DFT results

Compound  Symmetry  Case  Method  Result  experiment
Rb2PdS3  P21/m  -  optB86b-vdW  density 3.76 g/cm³  -
Fe3C-type Pt3Si  -  -  r2SCAN  heat of formation -0.5 eV per atom  Pt3Si (phase not stated): formation enthalpy -211 kJ/mol, or -0.546 eV/atom (298 K)
Mg2Hf5O12  P-1  -  PBE  heat of formation -3.3 eV per atom  -
K2NaCrCl6  Fm-3m  -  r2SCAN+U+rVV10  maximum local magnetic moment 2.72 μB; magnetization 0.00 T; magnetic energy difference ΔE = E_other − EFM (lowest-energy other order) -2 meV per magnetic atom  -
RbMnCrS2  P42/mmc  -  r2SCAN  net spin moment 0.0 μB per atom  -
Na4Fe5O10  P-1  -  r2SCAN+U  heat of formation -1.7 eV per atom  -
Ba2Cd2I  P-6m2  -  r2SCAN  shear modulus 9 GPa; modulus of elasticity in tension 24 GPa  -
Co3RhN  Pm-3m  double counting: fixed, kelvin: 600  PBEsol+DMFT at 600 K with a fixed double counting  magnetic-ion character at the poorer band edge in DMFT, set to 0 if gapless or if a wide band determines the gap 0.0 %; DMFT average long-lived local moment per Co atom 0.8 μB  -
Li4Fe4N5  I-4m2  -  r2SCAN  maximum local magnetic moment 3.16 μB; magnetization 0.00 T; abs(P(EF)) 0.0 %  -
Nb4ReRu3  Im-3m  -  PBE  volume per atom 16 A^3/atom  -
HoLuS3  R32  -  r2SCAN+rVV10  volume per atom 25 A^3/atom  -
K2MnPdCl6  P4/m  transition: Néel  r2SCAN linear response  linear-response Curie–Weiss temperature ΘCW -248 K; width of the magnon spectrum calculated by linear response 309 meV; spin-wave speed c from linear-response exchange parameters 24.4 km/s  -
EuSeO3  R3m  -  r2SCAN+U, with Eu²⁺ and U = 5 eV  lowest-lying empty 4f level position calculated with r2SCAN + Hubbard U 11.2 eV; uppermost filled 4f level position calculated with r2SCAN + Hubbard U 0.3 eV  -
CsTa3O6(SeO3)2  P-3m1  -  r2SCAN  density 5.99 g/cm³; cohesive energy per atom 5.86 eV per atom  -
LaBiS3  Cmcm  -  HSE06+D3  heat of formation -1.5 eV per atom  -
V2O5 (divanadium pentoxide)  C2/m  -  r2SCAN+rVV10  heat of formation -2.4 eV per atom  V2O5 (Pmmn): formation enthalpy -373 kcal/mol (298 K)